First-principles data

non-crystalline InGaZnO4, In atom (bonded to 5 O; 2.93 Å from the defect) at an O vacancy (charge 0; the missing O was bonded to 1 In, 1 Ga and 2 Zn; nearest metals Zn at 1.5 Å, Ga at 2.0 Å, Zn at 2.3 Å, In at 2.9 Å and Ga at 3.3 Å) / DFT-r2SCAN (remark: such values missed their lab check, which had only other elements; a learned potential made the glass) / quadrupole coupling C_Q of ¹¹⁵In 231 MHz / field-gradient asymmetry η 0.53